r2SCAN+rVV10 predicts that C22H16N2O12 (P-1) has a shortest H–N bond length of 1.03 Å, a shortest H–O bond length of 1.06 Å, a shortest C–H bond length of 1.08 Å, a shortest C–O bond length of 1.22 Å and a dNN(C–C) of 1.38 Å. r2SCAN+U predicts that BaMn2F6 (P-31m) has a Curie point of 7.8 K, a mean-field transition temperature TMF of 21 K, a θCW of 21 K and a magnon bandwidth of 4.2 meV. r²SCAN predicts that Pd2AgTe3 (#164) has a DOS at the Fermi level (SOC included) of 0.17 per eV per atom. r2SCAN+rVV10 predicts that C12H13Br2OP (#9) has a mean atomic volume of 10.9 Å3/atom.